First-principles data

According to HSE06, SrPtPoO6 (P312) has a calculated smallest direct gap of 2.984 eV. At the PBEsol level, Cu(Co) (site 1 of 2) in MgCo (Fd-3m) (sublattice concentration 1/12) shows a lattice parameter along the a axis of 11.23 angstrom, a ⟨d⟩ from the doped site to its 6 NNs of 2.430 angstrom and a per-atom volume change ΔV/V_0 of 0.809 %. At the HSE06 level, Cr2CoB2 (P4/mbm) shows a calculated energy gap of 0.0 eV. According to PBEsol, neutral V(Se) in Sc4SeS3 (Pm-3m) (32 atoms per supercell, pure elements as reference) (remark: doubtful) has an energy of formation of 3.0 eV. At the HISS level, MgSc6Sn (P-6m2) shows a calculated energy gap of 0.0 eV. According to r²SCAN, Ag(Mn) in Na2MnTiS4 (P2/m) (sublattice concentration 1/4) has a lattice parameter along the a axis of 6.486 angstrom, a lattice parameter b of 3.602 angstrom, a lattice constant c of 6.853 angstrom, a ⟨d⟩ from the doped site to its 6 NNs of 2.631 angstrom and a per-atom volume change ΔV/V_0 of 1.018 %. At the r²SCAN level, ZrV4IrGa2 (I4/mmm) shows a density of electronic states g(E) within roughly 0.4 eV on either side of the Fermi level of 0.995 states/eV per atom and a mixing energy relative to Zr5IrGa2 and V5IrGa2 in the I4/mmm structure of 106.6 meV/atom. At the r2SCAN+SOC level, Ir3Ge(101) surface (I4/mcm) (thickness t = 4.4 Å) shows a calculated energy gap of 0.0 eV. According to PET-OMat-S (machine-learned potential), Sr2Ni3Pd3Sn (P1) has a shear modulus (VRH average) of 26.53 GPa, a Young's modulus E in the Hill approximation of 71.84 GPa, a maximum zone-centre phonon frequency ω_max of the modelled cell of 218.1 1/cm, a mixing energy relative to Sr2Pd6Sn and Sr2Ni6Sn in the C2/m structure of 10.16 meV/atom, a Poisson's ratio ν_H in the Hill approximation of 0.354 and an isotropic aggregate V_P of 3.912 km s⁻¹. According to PET-OMat-S (machine-learned potential), V4GeSiN2 (P-6m2) has a minimum optical phonon frequency ω_min at the Γ point (imaginary modes negative) of 107.4 1/cm. According to PBEsol, Pd substituting for Ni (site 1 of 2) in HfTaNi6 (P-6m2) (1 in 18) has an energy of substitution of 0.0 eV. At the N12 level, Y3PbC (Pm-3m) shows an atomic volume of 23 A^3/atom.